Simulation summary

Formula; Space group; System; Theory; Result
CoF3; C2/m; -; derived from the RPA on the spins' coupling (on r2SCAN+U's orbitals); lead of the best antiparallel order over parallel spins by the RPA 122 meV per magnetic atom
SnGeSi2; P-1; spin polarization neglected; r²SCAN; volume 24.4 Å³ per atom